Calculated properties

[HSE] C interstitial near the Al2O3/4H-SiC(0001) interface, Si-face (0001) 4H-SiC/a-Al2O3 interface 1, 3.1 Å on the Al2O3 side, bonded to 1 Al + 2 O in the +2 state and to 4 Al in the -4 state (remark: one site in one model; a metastable level; its depth differs with its charge; this method missed its lab check; includes rebonding): vertical level above valence band of 4H-SiC (charge +2 to +1) = 2.75 eV, relaxation energy after the vertical transition (charge +2 to +1) = 1.65 eV, mass-weighted displacement ΔQ between the charge states (+2/+1) = 3.9 amu^½ Å
[HSE] V_C close to the interface between nitrided SiO2 and the polar faces of 4H-SiC, 0.8 Å into the 4H-SiC from interface 2, the C face, (000-1), of 4H-SiC against nitrided SiO2, at a site bonded to 1 O + 3 Si (remark: one site in one model; a metastable level; this method missed its lab check): vertical level above valence band of 4H-SiC (charge +1 to 0) = 1.79 eV, relaxation energy after the vertical transition (charge +1 to 0) = 1.04 eV, vertical level above valence band of 4H-SiC (charge 0 to +1) = -0.04 eV, relaxation energy after the vertical transition (charge 0 to +1) = 0.79 eV, mass-weighted displacement ΔQ between the charge states (+1/0) = 2.8 amu^½ Å